{"formula": "gaseous CoS", "case": "name: cobalt monosulfide", "xc": "r2SCAN-D4//ωB97X-D3(BJ)", "remark": "not checked against measurements", "IE_v [eV]": 8.34, "ionization energy (adiabatic) [eV]": 8.35, "vertical electron affinity EA_v [eV]": 1.61}
{"formula": "gaseous AlMe(tBu)", "case": "name: (tert-butyl)(methyl)aluminium", "xc": "PBE0-D3(BJ)//ωB97X-D3(BJ)", "remark": "not checked against measurements", "IE_v [eV]": 6.77, "vertical electron affinity EA_v [eV]": 0.61, "AEA [eV]": 0.92, "E(neutral) − E(anion) at the anion's equilibrium geometry [eV]": 1.14}
{"formula": "gaseous BMeCl2", "case": "name: dichloro(methyl)borane", "xc": "ωB97M-V//ωB97X-D3(BJ)", "IE_v [eV]": 11.50, "ionization energy (adiabatic) [eV]": 10.89}
{"formula": "gaseous MoCl2Br", "case": "name: bromodichloromolybdenum", "xc": "B2GP-PLYP-D3(BJ)//ωB97X-D3(BJ)", "remark": "not checked against measurements", "IE_v [eV]": 8.86, "ionization energy (adiabatic) [eV]": 8.71, "vertical electron affinity EA_v [eV]": 1.79, "AEA [eV]": 2.47, "E(neutral) − E(anion) at the anion's equilibrium geometry [eV]": 3.07}
{"formula": "gaseous Ir(C5Me5)(cod)", "case": "name: (1,5-cyclooctadiene)(pentamethylcyclopentadienyl)iridium", "xc": "r2SCAN-D4//ωB97X-D3(BJ)", "remark": "not checked against measurements", "IE_v [eV]": 6.40, "ionization energy (adiabatic) [eV]": 6.06}
{"formula": "gaseous AlBr", "case": "name: aluminium monobromide", "xc": "CCSD(T)//ωB97X-D3(BJ)", "IE_v [eV]": 9.16, "ionization energy (adiabatic) [eV]": 9.07}
{"formula": "gaseous ZrCl2(OMe)2", "case": "name: dichlorodimethoxozirconium", "xc": "r2SCAN-D4//ωB97X-D3(BJ)", "remark": "not checked against measurements", "IE_v [eV]": 9.83, "ionization energy (adiabatic) [eV]": 9.68, "AEA [eV]": 0.49, "E(neutral) − E(anion) at the anion's equilibrium geometry [eV]": 1.65}
{"formula": "gaseous CaMe2", "case": "name: dimethylcalcium", "xc": "B2GP-PLYP-D3(BJ)//ωB97X-D3(BJ)", "remark": "not checked against measurements", "IE_v [eV]": 7.31, "ionization energy (adiabatic) [eV]": 6.97, "vertical electron affinity EA_v [eV]": 0.50, "AEA [eV]": 0.65, "E(neutral) − E(anion) at the anion's equilibrium geometry [eV]": 0.71}
{"formula": "gaseous NS", "case": "name: nitrogen monosulfide", "xc": "r2SCAN-D4//ωB97X-D3(BJ)", "remark": "not checked against measurements", "IE_v [eV]": 9.21, "ionization energy (adiabatic) [eV]": 9.14, "vertical electron affinity EA_v [eV]": 1.22, "E(neutral) − E(anion) at the anion's equilibrium geometry [eV]": 1.60}
{"formula": "gaseous MoCpMe(CO)3", "case": "name: tricarbonyl(cyclopentadienyl)(methyl)molybdenum", "xc": "r2SCAN-D4//ωB97X-D3(BJ)", "remark": "not checked against measurements", "IE_v [eV]": 7.79, "ionization energy (adiabatic) [eV]": 7.51, "adiabatic electron affinity (rearranged anion) [eV]": 1.03, "anion vertical detachment energy (after anion rearrangement) [eV]": 2.58}
{"formula": "gaseous RhCl(CO)2", "case": "name: dicarbonylchlororhodium", "xc": "PBE0-D3(BJ)//ωB97X-D3(BJ)", "remark": "not checked against measurements", "IE_v [eV]": 9.49, "ionization energy (adiabatic) [eV]": 9.31, "vertical electron affinity EA_v [eV]": 1.77, "AEA [eV]": 2.25, "E(neutral) − E(anion) at the anion's equilibrium geometry [eV]": 2.79}
{"formula": "gaseous IrMeF2", "case": "name: difluoro(methyl)iridium", "xc": "CCSD(T)//ωB97X-D3(BJ)", "remark": "not checked against measurements", "IE_v [eV]": 9.96, "ionization energy (adiabatic) [eV]": 9.88, "vertical electron affinity EA_v [eV]": 1.91, "AEA [eV]": 2.25, "E(neutral) − E(anion) at the anion's equilibrium geometry [eV]": 2.50}
{"formula": "gaseous Ge(NH2)2", "case": "name: diamidogermanium", "xc": "B2GP-PLYP-D3(BJ)//ωB97X-D3(BJ)", "remark": "not checked against measurements", "IE_v [eV]": 9.24, "ionization energy (adiabatic) [eV]": 8.64}
{"formula": "gaseous SeO2Cl2", "case": "name: dichlorodioxoselenium", "xc": "PBE0-D3(BJ)//ωB97X-D3(BJ)", "remark": "not checked against measurements", "IE_v [eV]": 11.86, "ionization energy (adiabatic) [eV]": 11.34, "vertical electron affinity EA_v [eV]": 2.08, "E(neutral) − E(anion) at the anion's equilibrium geometry [eV]": 4.80}
{"formula": "gaseous SiClBr3", "case": "name: tribromochlorosilane", "xc": "CCSD(T)//ωB97X-D3(BJ)", "IE_v [eV]": 10.87, "ionization energy (adiabatic) [eV]": 10.47}
{"formula": "gaseous RuCp2", "case": "name: bis(cyclopentadienyl)ruthenium", "xc": "r2SCAN-D4//ωB97X-D3(BJ)", "IE_v [eV]": 7.34}
{"formula": "gaseous Co(CO)(NO)(OH2)", "case": "name: aqua(carbonyl)(nitrosyl)cobalt", "xc": "PBE0-D3(BJ)//ωB97X-D3(BJ)", "remark": "not checked against measurements", "IE_v [eV]": 6.99, "ionization energy (adiabatic) [eV]": 6.74, "vertical electron affinity EA_v [eV]": 0.42, "adiabatic EA (anion relaxes to weakly associated fragments) [eV]": 1.16}
{"formula": "gaseous WHF", "case": "name: fluorohydridotungsten", "xc": "r2SCAN-D4//ωB97X-D3(BJ)", "remark": "not checked against measurements", "IE_v [eV]": 8.55, "ionization energy (adiabatic) [eV]": 8.33, "vertical electron affinity EA_v [eV]": 0.92}
{"formula": "gaseous TiCl2(OH)2", "case": "name: dichlorodihydroxotitanium", "xc": "CCSD(T)//ωB97X-D3(BJ)", "remark": "not checked against measurements", "IE_v [eV]": 11.29, "ionization energy (adiabatic) [eV]": 10.63, "vertical electron affinity EA_v [eV]": 1.04, "AEA [eV]": 1.76}
{"formula": "gaseous RuF2", "case": "name: ruthenium difluoride", "xc": "ωB97M-V//ωB97X-D3(BJ)", "remark": "not checked against measurements", "IE_v [eV]": 10.50, "ionization energy (adiabatic) [eV]": 10.29, "vertical electron affinity EA_v [eV]": 1.91, "AEA [eV]": 2.02, "E(neutral) − E(anion) at the anion's equilibrium geometry [eV]": 2.10}
{"formula": "gaseous COS", "case": "name: carbonyl sulfide", "xc": "ωB97M-V//ωB97X-D3(BJ)", "IE_v [eV]": 11.21, "ionization energy (adiabatic) [eV]": 11.07}
{"formula": "gaseous BH2(OH2)", "case": "name: aquadihydridoboron", "xc": "ωB97M-V//ωB97X-D3(BJ)", "remark": "not checked against measurements; the neutral has a lower form", "IE_v [eV]": 6.58, "ionization energy (adiabatic) [eV]": 5.52, "adiabatic EA (anion relaxes to weakly associated fragments) [eV]": 3.56}
{"formula": "gaseous VOCl", "case": "name: chlorooxovanadium", "xc": "B2GP-PLYP-D3(BJ)//ωB97X-D3(BJ)", "remark": "not checked against measurements; spin-contaminated; an electronic state is unsure", "IE_v [eV]": 9.77}
{"formula": "gaseous Mn(MeCp)", "case": "name: (methylcyclopentadienyl)manganese", "xc": "ωB97M-V//ωB97X-D3(BJ)", "IE_v [eV]": 6.69, "ionization energy (adiabatic) [eV]": 6.50}